r2SCAN+U gives BaVAs₂O₈ (P2₁/c, No. 14) (calculated at 600 K) a phonon frequency at 50% of cumulative κ_lat (grain size 100 nm) of 41 cm^-1 and a phonon frequency at 90% of cumulative κ_lat (grain size 100 nm) of 362 cm^-1. r2SCAN+rVV10 gives Mg2CdZnSe4 (I-42m) (at 300 K) a phonon frequency at 50% of cumulative κ_lat (grain size 100 nm) of 47 cm^-1 and a phonon frequency at 90% of cumulative κ_lat (grain size 100 nm) of 129 cm^-1. DFT (r2SCAN) gives CaMgSe₂ (R3̄m, No. 166) (calculated at 300 K) a phonon frequency at 50% of cumulative κ_lat (grain size 100 nm) of 100 cm^-1 and a phonon frequency at 90% of cumulative κ_lat (grain size 100 nm) of 169 cm^-1. DFT (r2SCAN) gives CaB2C2 (I4/mcm) (at 300 K) a phonon frequency at 50% of cumulative κ_lat (grain size 100 nm) of 296 cm^-1 and a phonon frequency at 90% of cumulative κ_lat (grain size 100 nm) of 702 cm^-1.